DFT results

Compound & Space group & Case & Functional & Remark & Average volume per atom [Å³/atom] \\
\hline
MnIn12 & #204 & - & DFT-PBEsol & - & 24 \\
CsAuC2 & #131 & - & r²SCAN+D3(BJ) & - & 29 \\
ZrTa3Al2 & #42 & - & DFT-PBEsol & - & 18 \\
Li3PSe4 & #31 & -0.8% equibiaxial strain in (010) & DFT-PBEsol & - & 22 \\
CoCu5 & #65 & 5 GPa & SevenNet-l3i5 (machine-learned potential) & - & 11 \\
MnPt3Ni4 & P4/mmm & -1% biaxial strain in the (001) plane & DFT (LDA) & not the ground state; doubtful & 12 \\
TlCuSnTe3 & P21/m & - & PET-OMAD-S (machine-learned potential) & - & 29 \\
HgScAu & P-62m & - & DFT-HSE06 & - & 20 \\